Simulation summary

## InMg$_{2}$CuSe$_{4}$ in Cm, no. 8
r2SCAN+rVV10 results
lattice thermal conductivity along a at 300 K by the Boltzmann equation in r2SCAN: 4.03 W/(m K)
lattice thermal conductivity along b at 300 K by the Boltzmann equation in r2SCAN: 4.60 W/(m K)
lattice thermal conductivity along c at 300 K by the Boltzmann equation in r2SCAN: 3.55 W/(m K)
free path beyond which half of the heat is carried at 300 K by the Boltzmann equation in r2SCAN: 61.3 nm
mean lattice thermal conductivity with one isotope of each element at 300 K by the Boltzmann equation in r2SCAN: 4.11 W/(m K)
share of the heat-carrying phonons' scattering that is by four-phonon collisions at 300 K by the Boltzmann equation in r2SCAN: 16.6 %

## Ni$_{4}$ScP$_{3}$ in Pnma, no. 62
r²SCAN results
bulk modulus: 160 GPa

## InVNbC in P$\bar{3}$m1, no. 164, (10$\bar{1}$0) face
r²SCAN results
work function: 4.10 eV

## tungsten sulfide selenide (WSeS) in P$\bar{3}$m1, no. 164
a photodiode's simulation (drift-diffusion, with HSE06's gap and carriers and r2SCAN+rVV10's spectrum) results
bandwidth-efficiency product: 0.00 GHz

## MgZnPtO4 in Imma, temperature: 300
Boltzmann equation in the hybrid HSE06 results
mean lattice thermal conductivity at 300 K by the Boltzmann equation in HSE06: 33.82 W/(m K)
lattice thermal conductivity in its worst direction at 300 K by the Boltzmann equation in HSE06: 25.04 W/(m K)
ratio of the best direction's lattice thermal conductivity to the worst's at 300 K by the Boltzmann equation in HSE06: 1.99
mean width of the phonons, as a share of their frequency, at 300 K by the Boltzmann equation in HSE06: 0.80 %
share of the lattice thermal conductivity that is tunnelling between modes at 300 K by the Boltzmann equation in HSE06: 1.00 %

## NaCl-type rubidium iodide
r2SCAN+rVV10 results
bulk modulus: 13 GPa
expt.: bulk modulus = 10.6 GPa (rocksalt, 293 K)

## α-manganese monoarsenide in P6$_{3}$/mmc, no. 194
r²SCAN results
calculated band gap: 0.00 eV
expt.: band gap = 0 eV (metallic, no gap)

## Ba2BiH in P4/nmm
r²SCAN results
lattice thermal conductivity in its best direction at 300 K by the Boltzmann equation in r2SCAN: 1.94 W/(m K)